Compound  Space group  Case  Functional  Remark  Result
orthorhombic Al<sub>5</sub>PAsSb<sub>3</sub>  Imm2  at 3 GPa  r²SCAN  -  lattice constant a 4.145 Å; lattice constant b 4.147 Å; lattice constant c 29.13 Å; density 4.019 g/cm³; mean distance to the nearest neighbour 2.517 Å; shortest distance from As to its first shell of neighbours 2.460 Å
hexagonal AgAl<sub>2</sub>B<sub>6</sub>  P6/mmm  -  HSE  without LO-TO splitting  top optical phonon 900 cm-1